DFT (PBEsol) gives Cu substituting for Pd in CaPd4Sn2 (space group I4/mcm) (1 in 16) a mean density of states in a window of roughly ±0.4 eV centred on E_F of 0.400 states/eV per atom.
HSE12s predicts that Pd on the Ni site (Pd_Ni) in La₄NiPt₃ (space group Pmm2, orthorhombic) (1 out of 4) has a mean density of states in a window of roughly ±0.4 eV centred on E_F of 0.650 states/eV per atom.